Compound, Space group, Case, Method, Remark, Result
TaTe2, P-6m2, "sheet, 2 layers", r2SCAN, -, work function Φ 5.07 eV
BaAuGe, -, "(11-20)-oriented film, roughly 9 angstroms thick, using the ordered phase's crystallographic axes", HSE06, -, work function Φ 3.22 eV
Hf3Au2Al, Fd-3m, "substitutional Cd on the Au site (Cd_Au), 1 of 8 replaced", r²SCAN+D3(BJ), -, substitution energy E_sub 1.26 eV
(0001)-oriented VAu3 surface, P63/mmc, 9.2 Å thick, r2SCAN, not the ground state, net spin moment 0.80 Bohr magnetons per atom